{"formula": "C8H10N2", "sg": "P21/c, no. 14", "xc": "r2SCAN+rVV10", "electron effective mass along a direction 3° from [101] [m_e]": 0.79, "electron effective mass along a direction 16° from [10−1] [m_e]": 5.4, "electron effective mass m_e* along the b direction [m_e]": 10}
{"formula": "C6H10AuCl", "sg": "P41, no. 76", "xc": "r2SCAN+rVV10", "electron effective mass in the ab plane [m_e]": 4.4, "conduction-band effective mass along c [m_e]": 8.5}
{"formula": "CrTiO4(SO4)", "sg": "P1", "xc": "r²SCAN", "electron effective mass along a direction 14° from [011] [m_e]": 1.7, "electron effective mass along a direction 22° from [110] [m_e]": 4.2, "electron effective mass along a direction 16° from [101] [m_e]": 13}
{"formula": "CsBaHgF6", "sg": "Imma, no. 74", "xc": "r²SCAN", "conduction-band effective mass along c [m_e]": 12, "electron effective mass along a [m_e]": 24}
{"formula": "Li2Ca2IrO6", "sg": "C2/m, no. 12", "xc": "r²SCAN", "electron effective mass along a [m_e]": 3.4}
{"formula": "Li2(N2H4)(BH4)2", "sg": "P212121, no. 19", "xc": "r2SCAN+rVV10", "electron effective mass m_e* along the b direction [m_e]": 1.5, "electron effective mass along a [m_e]": 1.7, "conduction-band effective mass along c [m_e]": 4.9}
{"formula": "Zn2Fe3RhO8", "sg": "R-3m, no. 166", "xc": "r2SCAN+U", "electron effective mass in the ab plane [m_e]": 2.0}
{"formula": "C18H15NO2", "sg": "P-1, no. 2", "xc": "r2SCAN+rVV10", "effective electron mass at 8° to the b* axis [m_e]": 5.2, "electron effective mass along a direction 11° from [101] [m_e]": 9.4, "electron effective mass along a direction 13° from [10−1] [m_e]": 20}
{"formula": "Cd3O2Cl2", "sg": "P21/c, no. 14", "xc": "r²SCAN", "conduction-band effective mass at 5° from the a axis [m_e]": 0.24, "electron effective mass m_e* along the b direction [m_e]": 0.25, "electron effective mass m_e* at 5° from the (001) normal [m_e]": 0.26}
{"formula": "Ag3In(AsO4)2", "sg": "C2/m, no. 12", "xc": "r²SCAN", "electron effective mass along a direction 9° from [101] [m_e]": 0.28, "electron effective mass along a direction 22° from [10−1] [m_e]": 0.32, "electron effective mass m_e* along the b direction [m_e]": 0.35}
{"formula": "RbNbO3", "sg": "P-1, no. 2", "xc": "r²SCAN", "conduction-band effective mass at 2° from the a axis [m_e]": 3.4, "electron effective mass m_e* at 6° from the (001) normal [m_e]": 17, "electron effective mass at 7° from the b axis [m_e]": 29}
{"formula": "Li3Ga(BO3)2", "sg": "P-1", "xc": "r²SCAN", "electron effective mass along a direction 14° from [1−1−1] [m_e]": 0.54, "m_n* at 23° to the bc-plane normal [m_e]": 0.65, "electron effective mass along a direction 14° from [01−1] [m_e]": 0.78}